When Ru4Co2CuNiAl4 [C2/m] is calculated with GGA-PBE, the mean distance from Cu to its 8 nearest neighbours is 2.535 Å and the mean distance from Ni to its 8 nearest neighbours is 2.531 Å.